DFT results

In₂SbN (No. 115) was studied in DFT (PBE) (remark: doubtful: it includes the strain energy of another functional's geometry), where its formation energy referenced to the F-43m phases of InSb and InN equals 311.8 meV atom⁻¹.